DFT results

Q: What does harmonic transition-state theory on RPBE//rev-vdW-DF2 give for CHC* → C2* + H* on Ru(10-15)?
A: The decadic logarithm of the forward rate coefficient in s⁻¹ at 200 °C is 5.8, the decadic logarithm of the forward rate coefficient in s⁻¹ at 300 °C is 7.1, the decadic logarithm of the forward rate coefficient in s⁻¹ at 400 °C is 8.1 and the common logarithm of the rate constant of the back reaction in s⁻¹ per site, at 300 °C and unit coverages is 6.5.

Q: What does harmonic transition-state theory on optB88-vdW//rev-vdW-DF2 give for isomerization of the cyclic adsorbate cyclo[C(CH2CH3)(O)CCCHCHCH]* to ring-opened CH3CH2C(O)CCCHCHCH* on Mo(321) (remark: the same calculation in rev-vdW-DF2 missed its lab check on barriers)?
A: The decadic logarithm of the forward rate coefficient in s⁻¹ at 200 °C is 9.1, the decadic logarithm of the forward rate coefficient in s⁻¹ at 300 °C is 9.8, the decadic logarithm of the forward rate coefficient in s⁻¹ at 400 °C is 10.3 and the base-10 logarithm of the reverse reaction rate constant in s⁻¹ at 300 °C is 6.4.

Task: estimate the harmonic transition-state theory on rev-vdW-DF2 result for the reaction (Cp)* → cyclo[CCHCHCHCH]* + H* on Rh(111) precovered with 4.0 CO per nm² (1.01 nm² of surface per periodic cell) (remark: this method missed its lab check on clean surfaces' barriers).
Answer: decadic logarithm of the forward rate coefficient in s⁻¹ at 200 °C 1.9, decadic logarithm of the forward rate coefficient in s⁻¹ at 300 °C 3.9, decadic logarithm of the forward rate coefficient in s⁻¹ at 400 °C 5.3 and common logarithm of the rate constant of the back reaction in s⁻¹ per site, at 300 °C and unit coverages 9.7